First-principles data

At the GGA-PBEsol level, SiO₂ (silica) (space group P3₁21) (alpha-quartz lattice, isotropic in-plane tensile strain on (10-10), stress-free in the perpendicular direction) shows an average in-plane true stress at 0.8% biaxial strain of 0.67 GPa, an average in-plane true stress at 2% biaxial strain of 1.72 GPa, an average in-plane true stress at 3% biaxial strain of 2.63 GPa, an average in-plane true stress at 4% biaxial strain of 3.64 GPa, an average in-plane true stress at 4.5% biaxial strain of 4.22 GPa and an average in-plane true stress at 5% biaxial strain of 4.95 GPa.